DFT results

r²SCAN+rVV10//rev-vdW-DF2 predicts that adsorbed CHCH(O)CHCHC on W(110) (remark: the same calculation in rev-vdW-DF2 missed its lab check) has a formation energy relative to CH4(g), H2O(g) and H2(g) of 3.44 eV.
r²SCAN+rVV10//rev-vdW-DF2 gives adsorbed MoF2 on Mo(110) (remark: the same calculation in rev-vdW-DF2 missed its lab check) an E_f [reference phases: Mo(s), HF(g), H2(g)] of -2.14 eV.
rev-vdW-DF2 gives adsorbed CH3CNHCH on Ru(0001) (remark: this method missed its lab check) a formation energy relative to CH4(g), NH3(g) and H2(g) of 2.54 eV.
optB88-vdW//rev-vdW-DF2 gives SiH3SiH adsorbed on Si-terminated tetragonal MoSi2(112) (remark: the same calculation in rev-vdW-DF2 missed its lab check) a formation energy ΔEf with respect to gaseous SiH4 and H2 of -0.72 eV.
hybrid DFT (HSE06) predicts that interstitial O in non-crystalline InGaZnO4 (at a site where it rests at charge 0 as a peroxide ion, with O bonded to Ga at 1.88 Å, Zn at 2.07 Å, and O bonded to Zn at 2.00 Å, Zn at 2.22 Å, Fermi level at the conduction band minimum, against ½O2) (remark: a learned potential made the glass; not checked against measurements, and a related check on crystals missed; one site in one model; includes a lasting rearrangement of the glass) has a formation energy at charge -2 of -0.95 eV.
RPBE//rev-vdW-DF2 predicts that CHNH adsorbed on Si-terminated HfSi(210) (axes b < c < a) (remark: the same calculation in rev-vdW-DF2 missed its lab check) has a formation energy relative to CH4(g), NH3(g) and H2(g) of 1.80 eV.
RPBE//rev-vdW-DF2 predicts that PF/NiSi(111) with mixed Ni/Si termination (remark: the same calculation in rev-vdW-DF2 missed its lab check) has a formation energy relative to HF(g), PH3(g) and H2(g) of -0.73 eV.
rev-vdW-DF2 predicts that Al(C2H5)2Cp adsorbed on Al-terminated θ-CuAl2(001) (remark: this method missed its lab check) has a formation energy (against Al(C2H5)2Cp(g)) of -1.16 eV and an E_f [reference phases: Al(s), CH4(g), H2(g)] of 7.47 eV.
DD-PBE0 gives N on O's site in amorphous Ga-Zn oxide (Ga:Zn = 1:2) (at an O site originally bonded to Ga at 1.92 Å, Zn at 1.96 Å, Zn at 1.99 Å, Zn at 2.09 Å, Fermi level at the conduction band minimum, against ½N2 and ½O2) (remark: a learned potential made the glass; not checked against measurements, and a related check on crystals missed; a single hole may be bound too weakly; one site in one model) a formation energy at charge 0 of 4.72 eV.
hybrid DFT (HSE06) predicts that a Ge vacancy near the interface of pseudomorphic Si0.5Ge0.5 on Si(001) (0.7 Å into the Si0.5Ge0.5 from interface 1, at a site bonded to 1 Ge + 3 Si, Fermi level at the VBM of Si0.5Ge0.5, against Ge) (remark: one site in one model; a nearby site is lower; a lower state of another sort isn't counted; includes a wider rearrangement of the stack; not checked against measurements) has a formation energy of the defect with charge q = 0 of 3.24 eV and a formation energy of the defect with charge q = -1 of 3.61 eV.
RPBE//rev-vdW-DF2 predicts that CH3C(C)O adsorbed on Co(0001) (remark: the same calculation in rev-vdW-DF2 missed its lab check) has a formation energy relative to CH4(g), H2O(g) and H2(g) of 4.59 eV.
rev-vdW-DF2 gives cyclo[C(CH2CH3)(SiCl2)CHCHCHCH] adsorbed on δ-phase Ni2Si(100) with Ni termination (axes b < a < c) (remark: this method missed its lab check) a formation energy referenced to gas-phase CH4, SiH4, HCl and H2 of 2.60 eV.